Q: What does r2SCAN+SOC give for the (100) surface of Na2Au (I4/mcm) (11.1 Å film) (remark: doubtful: it includes the strain energy of another functional's geometry)?
A: The γ$_{surf}$ is 0.4 J/m2.

In experiments on Au (Fm-3m), the mean surface energy is 1.41 J/m² (near melting point).
Q: What does MS2 give for a (111) slab of fcc gold (d$_{slab}$ = 4.7 Å)?
A: The γ$_{surf}$ is 1.0 J/m2.

Task: estimate the PET-MAD-S 1.6 (machine-learned potential) result for a (110) slab of LiPd$_{2}$Cu (Fm$\bar{3}$m, cubic) (d$_{slab}$ = 4.2 Å).
Answer: γ$_{surf}$ 1.4 J/m2

Q: What does rigid-ion Morse (force field) give for the (0001) surface of ilmenite-type ZnSnO3 (R-3) (9.5 Å film)?
A: The γ$_{surf}$ is 0.9 J/m2.

Q: What does PW91 give for a (010) slab of ordered Hf$_{0.5}$Zr$_{0.5}$Si (Pmc2$_{1}$, orthorhombic) (d$_{slab}$ = 15.9 Å) (remark: doubtful: it includes the strain energy of another functional's geometry)?
A: The γ$_{surf}$ is 2.2 J/m2.

Task: estimate the SevenNet-l3i5 (machine-learned potential) result for a (010) slab of AgBi$_{2}$S$_{3}$Br (P2$_{1}$/m, monoclinic) (d$_{slab}$ = 10.0 Å).
Answer: γ$_{surf}$ 0.3 J/m2

Task: estimate the r2SCAN meta-GGA result for a (11$\bar{2}$0) slab of ordered Mg$_{0.5}$Zn$_{0.5}$O (P$\bar{6}$m2, hexagonal) (d$_{slab}$ = 7.0 Å).
Answer: γ$_{surf}$ 1.3 J/m2

Q: What does r2SCAN meta-GGA give for a (110) slab of SrMgSe$_{2}$ (P4/mmm, tetragonal) (d$_{slab}$ = 11.8 Å)?
A: The γ$_{surf}$ is 0.2 J/m2.

Task: estimate the PET-OMat-S (machine-learned potential) result for a (100) slab of PdNi (Pmmn, orthorhombic) (d$_{slab}$ = 9.4 Å).
Answer: γ$_{surf}$ 1.8 J/m2

Task: estimate the PET-MAD-S 1.6 (machine-learned potential) result for a (001) slab of Ta$_{2}$TiC$_{3}$ (Immm, orthorhombic) (d$_{slab}$ = 9.4 Å).
Answer: γ$_{surf}$ 3.9 J/m2

In the lab, Mo (Im-3m) shows a mean surface energy of 1.96 J/m² (solid at melting point).
Q: What does DFT (PBE) give for a (110) slab of bcc molybdenum (d$_{slab}$ = 8.9 Å)?
A: The γ$_{surf}$ is 2.9 J/m2.

Task: estimate the r2SCAN meta-GGA result for the (010) facet of Pb4SSeTe2 (#12) (11.0 Å slab) (remark: doubtful: it includes the strain energy of another functional's geometry).
Answer: γ$_{surf}$ 0.4 J/m2